SiO2/Si(001) (model 2), Si dangling bond (backed by three Si, a model of the Pb1 centre) near the interface, 1.1 Å into the Si from interface 2, total charge 0, reaction: Si• + H2 → Si-H + H by r2SCAN (remark: one path at one site in one model; the released atom ends up bonded, not free; the same calculation in HSE06 missed its lab check) → ΔE‡ (forward) 0.98 eV, activation energy of the reverse reaction 0.61 eV, energy of reaction (final minus initial state) 0.37 eV
Si dangling bond (three Si back-bonds) near the interface of SiO2 on Si0.75Ge0.25(001) coherently strained to Si, 0.8 Å into the Si0.75Ge0.25 from interface 2, total charge 0, reaction: Si-H + H′2 → Si-H′ + HH′ by HSE06 (remark: one path at one site in one model; this method missed its lab check) → ΔE‡ (forward) 2.46 eV, activation energy of the reverse reaction 2.46 eV, energy of reaction (final minus initial state) 0.00 eV
threefold-coordinated Si with two C and one N neighbours and an unpaired dangling bond, near the nitrided SiO2/4H-SiC(11-20) interface, 0.6 Å into the 4H-SiC from interface 1, total charge 0, reaction: Si-H + HF → Si-F + H2 by HSE06 (remark: one path at one site in one model; an end point may not be fully relaxed; not checked against measurements) → ΔE‡ (forward) 1.28 eV
•Si≡Si_3 centre near the interface of Si(001)/SiO2/HfO2, 0.6 Å into the Si from interface 4, the lower (001) face of Si against SiO2, total charge 0, reaction: Si• + NH3 → Si-NH2 + H by LC-ωPBE (remark: one path at one site in one model; the bonds that change differ from those named; the released atom ends up bonded, not free; not checked against measurements) → ΔE‡ (forward) 1.43 eV